{"compound": "orthorhombic LuPtGa", "space_group": "Pnma", "system": "structure optimized with r2SCAN, axes chosen so that c > a > b", "method": "PBEsol + Boltzmann transport with a constant mean free path", "remark": "the same calculation in r2SCAN missed its lab check; so anisotropic that a polycrystal's value can lie far from the mean", "Hall carrier density at 295 K from the absolute value of the average Hall coefficient [×10²² cm⁻³]": 16.1, "Hall mobility per nm of mean free path at 295 K [cm²/(V s)]": 0.275}
{"compound": "bare TiN(100)", "system": "full inhibitor layer of trimethylamine (bound by NMe3 → C3H8N* + ½ H2), 1.78 nm² cell, 2.8 molecules per nm²", "method": "RPBE//r²SCAN+rVV10", "remark": "r2SCAN+rVV10 missed its lab check on layers' densities and losses; its electronic state is in doubt; this layer may not form", "average ΔE of reaction per molecule [eV]": 0.90, "re-adsorption reaction energy of the least strongly bound molecule [eV]": 1.15}